When AsGaInN [No. 31] is calculated with GGA-PBEsol, the Debye temperature derived from elastic moduli is 334.1 K.
We ran PET-OMAD-S (machine-learned potential) on ordered Ga0.5Al0.5As [No. 11] and found that its Debye temperature derived from elastic moduli is 303.6 K.
We ran GGA-PBEsol on AsCaISr [No. 160] and found that its Debye temperature derived from elastic moduli is 220.6 K.
When LaTlSe2 [R-3m] is calculated with r²SCAN, the Debye temperature derived from elastic moduli is 185.6 K.